Simulation summary

We ran r2SCAN shifted to the HSE06 gap on orthorhombic ReMg₂LiN₄ in Pmn2₁, #31 and found that its a-axis refractive index at 589 nm is 2.35, its b-axis refractive index at 589 nm is 2.36 and its refractive index nc at 589 nm is 2.36. We ran r2SCAN+rVV10 shifted to the HSE06 gap on HgNp(SO4)2 in P-3m1 and found that its refractive index at 589 nm (E ⊥ c) is 1.80 and its refractive index nc at 589 nm is 2.70.